First-principles data

Crystal, Case, Functional, Remark, ¹¹⁵In hyperfine tensor average (Axx + Ayy + Azz)/3 [MHz], ¹¹⁵In hyperfine interaction along the principal axis of weakest coupling [MHz], ¹¹⁵In hyperfine interaction along the principal axis of second-strongest coupling [MHz], ¹¹⁵In HFCC (largest-magnitude principal component) [MHz]
amorphous InGaZnO4 (cooled at 3 K/ps), "In atom (neighbours O at 2.05, 2.12, 2.18, 2.19 and 2.22 Å; nearest metal Zn at 3.06 Å; 4.6 Å from the defect) at an O vacancy with one H 2.5 Å away (charge 0; as H on metal; the missing O was bonded to 3 In; the metals nearest to the vacant site are In at 2.1 Å, In at 2.1 Å, In at 2.2 Å, Zn at 2.9 Å and Ga at 3.5 Å)", HSE06 on r²SCAN geometries, not checked against measurements; a learned potential made the glass; it may ionize in a larger cell; this method's Ga and In couplings were 30 to 70% too small in two measured radicals; the isotropic part lacks core polarization; this form is never the stable one in HSE06, 167, 162, 163, 176